Crystal	Space group	Case	Method	Remark	Work function [eV]	measured
FeSi-type RuSi	-	(0 0 1) facet, film thickness 7.0 Å	PBE+D2	-	4.68	-
HfN	P63/mmc	(10-10) facet, film thickness 10.8 Å	GGA-PBEsol	-	3.87	HfN (Fm-3m): work function 3.7 eV
LuOs2Si2	I4/mmm	(1 0 0) facet, film thickness 8.2 Å	r2SCAN+rVV10	-	4.75	-
LaCo2B2	I4/mmm	(1 0 0) facet, film thickness 7.1 Å	vdW-DF2	-	3.71	-
L10 NiZn	P4/mmm	(1 1 0) facet, film thickness 11.5 Å	GGA-PBE	-	4.48	-
Hf5ZrN6	P-62m	(10-10) facet, film thickness 14.2 Å	GGA-PBE	-	3.98	-
ZrTiSi2	Pmn21	(100) surface, 3.7 Å film	r2SCAN+SOC	-	4.05	-
ScGe2SbSe5	P3m1	2D form, number of layers: 2	optB88-vdW	doubtful	6.46	-
AgCuIn4	I422	(1 0 0) facet, film thickness 6.8 Å	PBE+D3(BJ)	-	4.06	-
IrCuAl4	I422	(1 0 0) facet, film thickness 12.1 Å	GGA-PBE	-	4.24	-
CuP2	P21/c	(001) surface, 10.5 Å film	PBE+D3(BJ)	-	5.31	-
PbSi7	R3m	(11-20) facet, film thickness 3.9 Å	GGA-PBEsol	-	4.43	-
HfWN2	P-6m2	(11-20) facet, film thickness 8.8 Å	GGA-PBE	-	4.20	-
Ca2N	-	(11-20) film, about 9 Å thick, with Mg for the outermost Ca	rVV10	-	3.45	-
ZrSeTe	-	Y substituting for Zr in a sheet, 8.33% Y	GGA-PBEsol	-	5.12	-
CrFe4	C2/m	(1 0 0) facet, film thickness 17.2 Å	GGA-PBE	doubtful	3.72	-
CoFe	P21/m	(0 1 0) facet, film thickness 12.0 Å	GGA-PBEsol	-	4.68	-
MgHg2	C2/m	(0 0 1) facet, film thickness 20.3 Å	r²SCAN	doubtful: the cells may differ in a second way, such as a distortion that only some of them made, so their differences needn't come from the stated change	3.99	-
TaNb	Cmmm	(0 1 0) facet, film thickness 9.3 Å	GGA-PBEsol	-	4.77	-
ZrVC2	R-3m	(11-20) facet, film thickness 4.7 Å	GGA-PBEsol	-	3.88	-
B20 RuGe	-	(0 0 1) facet, film thickness 7.3 Å	TPSS	-	4.56	-
CoNiGeSi	Pmc21	(010) surface, 17.5 Å film	GGA-PBEsol	-	4.38	-
TaSi2	-	(0001) film, about 9 Å thick, with Mo for the outermost Ta	PW91	-	4.47	-
BN	-	(110) thin film, roughly 8 Å in thickness, outermost B sites occupied by In	HSE	doubtful: this k-mesh is coarse for a metal	4.03	-